DFT results

We ran RPBE-D3//r²SCAN+rVV10 on MeOH adsorbed on β-Si3N4(10-10) with 4.5 NH2 and 4.5 NH per nm² (adsorbed as the whole molecule, 0.76 per square nanometre) (remark: not checked against measurements) and found that its adsorption energy (negative if bound) is -0.64 eV.
We ran optB88-vdW//rev-vdW-DF2 on SiH2Cl2* on Ni/Si-terminated NiSi(111) bearing 1.3 pre-adsorbed N,N′-diisopropylacetamidinate (iPr-amd) ligands per nm² (1.54 nm² cell, iPr-amd: N,N'-diisopropylacetamidinate) (remark: the same calculation in rev-vdW-DF2 missed its lab check on clean surfaces) and found that its adsorption energy (negative if bound) is -0.68 eV.
When SiH3N(CH3)2 adsorbed on Si-terminated CoSi2(111) with 3.4 EtCp groups per nm² adsorbed beforehand (slab cell with a surface area of 1.49 nm²) is calculated with rev-vdW-DF2 (remark: this method missed its lab check on clean surfaces; the layer has a lower arrangement that the search missed), the adsorption energy (negative if bound) is -0.40 eV.
When SiF4/GaN(10-10), clean surface (adsorbed as the whole molecule, 1.01 per square nanometre) is calculated with ωB97M-V//r²SCAN+rVV10 (remark: not checked against measurements; partly dissociated, with a bond stretched by over 18%), the adsorption energy (negative if bound) is -2.52 eV.